First-principles data

compound  symmetry  case  method  remark  result
amorphous InGaZnO4  -  Ga atom (bonded to 4 O; 3.90 Å from the defect) at an O vacancy holding one H (charge +1; as H on metal; the missing O was bonded to 1 In and 2 Zn; nearest metals Zn at 2.0 Å, In at 2.1 Å, Zn at 2.3 Å, Ga at 2.8 Å and Ga at 3.0 Å)  r2SCAN  such values missed their lab check; a learned potential made the glass  gallium-71 quadrupolar coupling C_Q 11.1 MHz; EFG asymmetry parameter η 0.45
CoAl(110) slab with one Cu atom substituted at the Co site 2.1 Å below its Al/Co-terminated surface  -  -  rev-vdW-DF2  -  height h of Cu above the top atoms of the bare surface -2.06 Å; off-site displacement of Cu 0.08 Å; distance between Cu and the closest Al atom 2.50 Å; distance between Cu and the closest Co atom 2.72 Å; net Bader charge of Cu -1.01 e; largest shift in a host atom's position 0.15 Å
surface reaction SiCl(ads) → Cl(ads) + Si(ads) on Ru(0001)  -  -  harmonic transition-state theory on RPBE//rev-vdW-DF2  -  200 °C forward rate constant, log10(k/s⁻¹) 4.6; 300 °C forward rate constant, log10(k/s⁻¹) 6.0; 400 °C forward rate constant, log10(k/s⁻¹) 6.9; base-10 logarithm of the per-site reverse rate constant in s⁻¹ at 300 °C and unit coverages 7.1
SiC  P63mc  S on C's site at the Si core of the basal 90° Shockley partial, 4H polytype, Burgers vector 1/3⟨1-100⟩, line along ⟨11-20⟩, glide plane (0001), core structure: glide set, with the double-period reconstruction, one defect per 12.3 Å of line  r2SCAN  -  nearest-neighbour distance of S in the bulk, charge state +2 2.18 Å; Lowdin charge of S, bulk defect in charge state +2 0.00 e
neutral Ar atom interacting with a neutral W atom in vacuum  -  lowest-energy electronic solution found, vs. two non-interacting atoms  scalar-relativistic r2SCAN  not checked against measurements; lacks spin-orbit coupling, which matters here  interatomic potential at 1.6 Å 12.67 eV; interatomic potential at 1.8 Å 5.848 eV; interatomic potential at 2 Å 2.957 eV; interatomic potential at 2.2 Å 1.516 eV; interatomic potential at 2.4 Å 0.761 eV; interatomic potential at 2.6 Å 0.389 eV
amorphous Si3N4 with 4.3 NH2 and 4.3 NH per nm²  -  reaction [C2H3O2]* + Mo(MeCp)(CO)2(NO) → [C2H3O2]Mo(MeCp)(CO)(NO)* + CO (Mo(MeCp)(CO)2(NO) = dicarbonyl(methylcyclopentadienyl)(nitrosyl)molybdenum) at a full inhibitor layer of acetic acid (bound by AcOH + NH2* → C2H3O2* + NH3; 4.3 per nm²), 1.16 nm² cell  optB88-vdW//r2SCAN+rVV10  not checked against measurements; an unconfirmed saddle; its edge-sharing tetrahedra may be unusually reactive; one patch of a glass that a learned potential made; the slab has a lower form  ΔE‡ relative to the separated reactants 0.86 eV; activation energy E_a referenced to the adsorbed state 1.93 eV
wet-etch step in which H3PO4 in water breaks the Ge-F bond of Ge(OH)3-F  -  3 additional explicit water molecules, 1 M etchant, associative mechanism  r2SCAN-D4/SMD//B3LYP-D4  this method missed its lab check  ΔG_RC relative to isolated reactants (T = 25 °C) 5.9 kJ mol⁻¹; G_rel of the 1st TS (Ge–O formation with 2-fold H transfer, 25 °C, separated reactants as reference) 20.0 kJ mol⁻¹; free energy of the adduct intermediate relative to the isolated reactants at 25 °C -12.4 kJ mol⁻¹; G_rel of transition state 2 (H transfer and Ge–F bond rupture, 25 °C, zero at the isolated reactants) 25.6 kJ mol⁻¹; product-complex free energy at 25 °C, referenced to the free reactants 15.6 kJ mol⁻¹
Ta-substituted SrTiO3 perovskite (2 Ta replacing Ti, 1 Sr vacancy, 4-f.u. cell)  -  lowest-energy configuration found, zero stress, space group C2, pseudocubic axes with a ≤ b ≤ c  PBEsol  not checked against measurements; the cell is polar, so this may be a frozen ferroelectric's response; omits the quantum motion that keeps real SrTiO3 non-polar; includes local shifts around the defects  ionic polarization calculated from formal charges 5.8 μC cm⁻²